DFT results

Au2Al2Sn (space group P63/mmc); r²SCAN; n(Au 5d) per atom summed over filled states 9.5; centroid of the occupied Au 5d PDOS (EF = 0) -5.99 eV; n(Al 3p) per atom summed over filled states 2.1; centroid of the occupied Al 3p PDOS (EF = 0) -4.19 eV; n(Sn 5s) per atom summed over filled states 1.5; centroid of the occupied Sn 5s PDOS (EF = 0) -7.34 eV
La8Sn5Bi (space group I-4); r²SCAN; E_f -0.96 eV atom⁻¹
Na2AcNpO6 (space group P21/c); r2SCAN+SOC; spin splitting of the valence band 0.00 meV; valence-band spin-splitting coefficient α 0.00 eV Å; spin splitting of the conduction band 0.00 meV; conduction-band spin-splitting constant α 0.00 eV Å
Sc2Se2S (space group C2/m); r2SCAN shifted to the HSE06 gap; n(589 nm) at 19° from c 3.09; refractive index for 589 nm light polarised parallel to the b-axis 3.16; refractive index at 589 nm for light polarized at 37° to a 3.22